DFT results

- PtTa (P4/mmm, No. 123): EAM (force field) (remark: doubtful: it relaxed to a cell whose proportions differ from the given one's by over 8%) wavenumber of the lowest-lying optical phonon at the Brillouin zone centre (negative if imaginary) 70.25 cm^-1